Crystal & Case & Method & Remark & O 1s XPS binding energy shift vs. the mean over O atoms in the defect-free film [eV] \\
\hline
amorphous form of InGaZnO$_4$ & O atom (of a hydroxyl; neighbours Ga at 1.95 Å (which has 4 O), In at 2.31 Å (5 O), In at 2.37 Å (5 O); H at 0.983 Å; 0.98 Å from the defect) at interstitial H (charge +1; as a hydroxyl; nearest metals Ga at 2.4 Å, Ga at 2.6 Å, In at 2.7 Å, In at 2.8 Å and In at 2.8 Å) & r²SCAN ΔSCF & a learned potential made the glass; without the cell's charged background, about 0.2 eV higher per unit of positive charge & 1.93 \\